Computed values

At the hybrid DFT (HSE06) level, Ca$_{2}$Cu$_{4}$GeAs$_{3}$ (space group C222) shows a mean density of states in a window of roughly ±0.4 eV centred on E$_{F}$ of 0.212 states/eV per atom. According to hybrid DFT (HSE06), the Fe$_{\mathrm{Mg}}$ defect in magnesium lanthanum indium nitride MgLa$_{2}$InN (space group P4/mmm) (1/6 substitution) has a mean density of states in a window of roughly ±0.4 eV centred on E$_{F}$ of 0.308 states/eV per atom, a spin polarisation near the Fermi level of -1.99 %, a total spin magnetic moment of the cell of 3.184 μB and a maximum site-projected spin moment of 3.030 μB. According to r²SCAN+SOC, the neutral Au$_{\mathrm{In}}$ defect (next to 4 Au, 3 In and 3 Sn) in intermetallic PdAu$_{3}$In$_{3}$Sn$_{3}$ (space group P3m1) (periodic cell with 30 atoms) has a mean density of states in a window of roughly ±0.4 eV centred on E$_{F}$ of 0.321 states/eV per atom. According to DFT (r2SCAN), intermetallic V$_{5}$Cu (space group C2/m) has a mean density of states in a window of roughly ±0.4 eV centred on E$_{F}$ of 1.119 states/eV per atom. According to DFT (PBEsol), Co substituting for Al in Nb4AlC3 (space group P63/mmc) (16.7% Co) has a mean density of states in a window of roughly ±0.4 eV centred on E$_{F}$ of 0.311 states/eV per atom, a spin polarisation near the Fermi level of -18.07 %, a total spin magnetic moment of the cell of 1.761 μB and a maximum site-projected spin moment of 1.664 μB. At the optB88-vdW level, Bi substituting for Sb (next to 3 Ca, 1 Hf and 2 Zr) in Ca2HfZrSb4 (space group P2/m) (1 in 16) shows a mean density of states in a window of roughly ±0.4 eV centred on E$_{F}$ of 0.258 states/eV per atom. At the hybrid DFT (HSE06) level, the Fe$_{\mathrm{Be}}$ defect in B2 BeCu (1/16 substitution) shows a mean density of states in a window of roughly ±0.4 eV centred on E$_{F}$ of 0.242 states/eV per atom, a spin polarisation near the Fermi level of -9.90 %, a total spin magnetic moment of the cell of 2.74 μB and a maximum site-projected spin moment of 3.190 μB. At the HSEsol level, the Cr$_{\mathrm{Mo}}$ defect in A15 Mo$_{3}$Sn (1/24 substitution) shows a mean density of states in a window of roughly ±0.4 eV centred on E$_{F}$ of 0.468 states/eV per atom. According to vdW-DF2, Pb2SnHgTe4 (space group P2/m) has a mean density of states in a window of roughly ±0.4 eV centred on E$_{F}$ of 0.272 states/eV per atom. At the DFT (LDA) level, the neutral v$_{\mathrm{La}}$ defect in calcium lanthanum selenide CaLaSe$_{2}$ (space group P4/mmm) (periodic cell with 32 atoms) shows a mean density of states in a window of roughly ±0.4 eV centred on E$_{F}$ of 0.243 states/eV per atom. At the DFT (PBEsol) level, the neutral v$_{\mathrm{Pd}}$ defect in intermetallic Sr$_{3}$Pd (space group Cmcm) (periodic cell with 24 atoms) shows a mean density of states in a window of roughly ±0.4 eV centred on E$_{F}$ of 0.757 states/eV per atom. At the r²SCAN+rVV10 level, the Mn$_{\mathrm{Pt}}$ defect in NiAs-type PtSn (space group P6$_{3}$/mmc) (with 25% manganese) shows a mean density of states in a window of roughly ±0.4 eV centred on E$_{F}$ of 0.370 states/eV per atom, a spin polarisation near the Fermi level of 1.47 %, a total spin magnetic moment of the cell of 3.388 μB and a maximum site-projected spin moment of 3.749 μB. According to OFR2, the Si$_{\mathrm{Ga}}$ defect in intermetallic Ca$_{2}$Mg$_{3}$Ga (space group R$\bar{3}$m) (with 25% silicon) has a mean density of states in a window of roughly ±0.4 eV centred on E$_{F}$ of 0.594 states/eV per atom. At the DFT (PBEsol) level, Ti substituting for Cr in A15 Cr3Rh (space group Pm-3n) (1 in 24) shows a mean density of states in a window of roughly ±0.4 eV centred on E$_{F}$ of 1.403 states/eV per atom and a spin polarisation near the Fermi level of 0.59 %. According to DFT (r2SCAN), the B$_{\mathrm{N}}$ defect in δ-WN (with 5.56% boron) has a mean density of states in a window of roughly ±0.4 eV centred on E$_{F}$ of 0.465 states/eV per atom. According to r²SCAN+SOC, a neutral Zr vacancy (site 2 of 3) in Zr5C3Sn2 (space group P-1) (30-atom cell) has a mean density of states in a window of roughly ±0.4 eV centred on E$_{F}$ of 0.320 states/eV per atom. According to GAM, intermetallic Ni$_{3}$Cu$_{3}$Al$_{2}$ (space group P3m1) has a mean density of states in a window of roughly ±0.4 eV centred on E$_{F}$ of 0.811 states/eV per atom, a spin polarisation near the Fermi level of -50.83 % and a maximum site-projected spin moment of 0.747 μB. At the DFT (r2SCAN) level, a neutral Ir vacancy in HfIr4Al3 (space group P4/mmm) (32-atom cell) shows a mean density of states in a window of roughly ±0.4 eV centred on E$_{F}$ of 0.280 states/eV per atom. According to HSE12s, intermetallic Nb$_{8}$Mn (space group I4/mmm) has a mean density of states in a window of roughly ±0.4 eV centred on E$_{F}$ of 0.991 states/eV per atom. According to OFR2, the neutral H$_{\mathrm{i}}$ defect in gold niobium sulfide AuNbS$_{3}$ (space group Cmcm) (periodic cell with 30 atoms) has a mean density of states in a window of roughly ±0.4 eV centred on E$_{F}$ of 0.181 states/eV per atom. According to DFT (PBEsol), intermetallic Rh$_{5}$NiIn$_{6}$ (space group P2/m) has a mean density of states in a window of roughly ±0.4 eV centred on E$_{F}$ of 0.418 states/eV per atom, a Voigt–Reuss–Hill shear modulus of 60.44 GPa, an E$_{Hill}$ of 161.9 GPa, a Voigt-Reuss-Hill Poisson ratio ν$_{VRH}$ of 0.339, a longitudinal wave velocity of the polycrystalline aggregate of 4.778 km/s and a polycrystalline shear wave velocity of 2.357 km/s. According to DFT (r2SCAN), the neutral O$_{\mathrm{i}}$ defect in intermetallic Rh$_{2}$CuAgAl$_{8}$ (space group P$\bar{1}$) (periodic cell with 24 atoms) has a mean density of states in a window of roughly ±0.4 eV centred on E$_{F}$ of 0.245 states/eV per atom. At the DFT (r2SCAN) level, Ag substituting for Cu (site 3 of 4) in MgY3Cu8 (space group Cm) (1 in 24) shows a mean density of states in a window of roughly ±0.4 eV centred on E$_{F}$ of 0.560 states/eV per atom. At the HSE12s level, La5RuSn2 (space group Pbam) shows a mean density of states in a window of roughly ±0.4 eV centred on E$_{F}$ of 0.729 states/eV per atom. According to LDA (VWN), the Ta$_{\mathrm{Co}}$ defect in Heusler TiCo$_{2}$Al (with 25% tantalum) has a mean density of states in a window of roughly ±0.4 eV centred on E$_{F}$ of 0.940 states/eV per atom, a total spin magnetic moment of the cell of 0.000 μB and a maximum site-projected spin moment of 0.000 μB. According to DFT (LDA), intermetallic Mg$_{8}$Ag$_{2}$In (space group Imm2) has a mean density of states in a window of roughly ±0.4 eV centred on E$_{F}$ of 0.340 states/eV per atom. According to optB88-vdW, the Ta$_{\mathrm{Ti}}$ defect (site 1 of 2) in titanium molybdenum carbide Ti$_{2}$MoC$_{3}$ (space group Pnma) (1/16 substitution) has a mean density of states in a window of roughly ±0.4 eV centred on E$_{F}$ of 0.351 states/eV per atom. At the rev-vdW-DF2 level, Sn2TiTe3Se3 (space group P1) shows a mean density of states in a window of roughly ±0.4 eV centred on E$_{F}$ of 0.608 states/eV per atom and a mixing energy relative to Sn$_{2}$TiSe$_{6}$ and Sn$_{2}$TiTe$_{6}$ in the P$\bar{3}$1m structure of -2.263 meV/atom. At the rVV10 level, a neutral S vacancy (site 1 of 7) in Nb2Mo2S7Se (space group Pm) (24-atom cell) shows a mean density of states in a window of roughly ±0.4 eV centred on E$_{F}$ of 0.563 states/eV per atom. According to HISS, intermetallic Pd$_{4}$Au$_{3}$In$_{2}$ (space group C2/m) has a mean density of states in a window of roughly ±0.4 eV centred on E$_{F}$ of 0.245 states/eV per atom. At the SCAN+rVV10 level, a neutral Au vacancy (2-fold site) in AuTeH (space group P-1) (36-atom cell) shows a mean density of states in a window of roughly ±0.4 eV centred on E$_{F}$ of 0.150 states/eV per atom. According to TASK, InB$_{4}$N$_{4}$P (space group R3m) has a mean density of states in a window of roughly ±0.4 eV centred on E$_{F}$ of 0.113 states/eV per atom.